Simulation summary

When Hf3ZrPd6Ag2 in I4mm is calculated with SevenNet-0 (machine-learned potential), the volume per atom is 17.7 Å³/atom.

We ran hybrid DFT (HSE06) on KAgTe in P6_3/mmc and found that its E_form is -0.78 eV per atom.